{"compound": "Ga6AlN7", "space_group": "I-4m2", "method": "DFT (r2SCAN)", "lowest optical-branch frequency at the BZ center (negative for an imaginary mode) [cm⁻¹]": 101.8, "average lattice thermal conductivity at 300 K [W/(m K)]": 116.2, "phonon thermal conductivity κ_ph in the plane normal to c at 300 K [W/(m K)]": 136.8, "Tr(κ_L)/3 at 300 K with zero isotopic mass variance [W/(m K)]": 134.3}